Calculated properties

When zinc-blende indium monoantimonide is calculated with PET-MAD-S 1.6 (machine-learned potential), the Voigt–Reuss–Hill shear modulus is 21.20 GPa, the VRH Young's modulus is 54.86 GPa, the elastic tensor component C11 is 62.41 GPa, the elastic tensor component C12 is 35.30 GPa, the elastic tensor component C44 is 28.62 GPa and the Voigt-Reuss-Hill Poisson ratio ν_VRH is 0.294. When it is measured, the shear modulus is 24.2 GPa (zincblende, isotropic polycrystal average), the Young's modulus is 61.9 GPa (zincblende, isotropic polycrystal average), the C11 is 67.2 GPa (single crystal, 298 K, adiabatic), the C12 is 36.45 GPa (zincblende), the C44 is 31.32 GPa (zincblende, extrapolated to 0 K from 4.2 K, at 10 MHz, ultrasound) and the Poisson's ratio is 0.27 (sphalerite).